We ran derived from r2SCAN and from the RPA on the volume (on r2SCAN's orbitals) on Ag1 Cs1 I2 (space group Cmcm) and found that its relative shrinkage in the random-phase approximation (RPA) is 4.1 %.